Task: estimate the LAK on r2SCAN geometries result for a Zn atom (bonded to 4 O; 2.72 Å from the defect) at interstitial H (charge -1; as a hydroxyl; nearest metals Zn at 2.5 Å, Zn at 2.7 Å, In at 2.8 Å, In at 2.8 Å and In at 2.9 Å) in amorphous In-Zn oxide (In:Zn = 5:1) (remark: such values missed their lab check; a learned potential made the glass; it may ionize in a larger cell; metals trap two of the electrons, and in HSE06 such forms are almost never as stable as charge +1).
Answer: quadrupole coupling C_Q of ⁶⁷Zn 25.7 MHz

Q: What does r2SCAN molecular dynamics give for one impact of a neutral 25 eV Ar atom on reconstructed clean β-Si₃N₄(0001) (incident along the normal, on a line that passes 1.78 Å from N 0.8 Å below the top and 0.46 Å from Si 1.9 Å below the top, slab at 0 K, depths below the host's highest atom, negative above it) (remark: one trajectory, not a mean)?
A: The kinetic energy of the projectile (at 1.2 fs) is 25.03 eV, the kinetic energy of the projectile (at 7.1 fs) is 24.89 eV, the kinetic energy of the projectile (at 13.1 fs) is 23.94 eV, the kinetic energy of the projectile (at 19.2 fs) is 20.49 eV, the kinetic energy of the projectile (at 26.4 fs) is 9.94 eV and the kinetic energy of the projectile (at 28.3 fs) is 6.58 eV.

Task: estimate the HSE06 ΔSCF on r2SCAN geometries result for an O atom (of a hydroxyl; neighbours Zn at 1.97 Å (which has 4 O), Zn at 2.08 Å (5 O), Zn at 2.21 Å (5 O); H at 0.976 Å; 0.98 Å from the defect) at interstitial H (charge +1; as a hydroxyl; nearest metals Zn at 2.4 Å, Zn at 2.5 Å, Zn at 2.5 Å, Zn at 2.7 Å and In at 3.2 Å) in a-InGaZnO (In:Ga:Zn = 1:1:4) (remark: a learned potential made the glass; without the cell's charged background, about 0.2 eV higher per unit of positive charge).
Answer: core-level O 1s binding-energy shift (relative to its element's mean in the defect-free film) 1.75 eV

Task: estimate the r2SCAN on r2SCAN+rVV10 geometries result for a C atom (in C8H20N2OTa; bonded to 2 H, N and C; one of 2 alike) of the adsorbed product of the step O-Ta(NtBu)(NEt2)2* + H2O → O-Ta(NtBu)(NEt2)(OH)* + HNEt2 (earlier: Ta(NtBu)(NEt2)3 binds at O-H and loses NEt2 as HNEt2) on hydroxylated (0001) slab of hexagonal La₂O₃ (OH coverage: 10.0 nm⁻²) (coverage 0.83 per nm²) (remark: one of several forms of this termination; the surface is metastable, as it has a lower form; the product may have lower forms).
Answer: Bader charge of C (ground state) 0.41 e and range of the initial-state C 1s shifts over the like atoms (highest less lowest) 0.32 eV